DFT results

With r2SCAN+rVV10, we obtain for an N atom (in C2H6N; bonded to 2 C, and to Si of the surface) of reacted SiH(NMe2)3 (split into C4H13N2Si (on O) and C2H6N (on Si)) on amorphous SiO2 after drying, with 1.4 free OH/nm² and exposed, strained Si centers (surface coverage 0.69 nm⁻²) (remark: one small patch, and a learned potential made the glass; the surface is metastable, as it has a lower form; other products may be lower) a nitrogen–carbon bond length of 1.45 Å, a r(N_ads–Si_surf) of 1.69 Å and a Δz above the uppermost heavy atom of the adsorbate-free surface of 0.0 Å.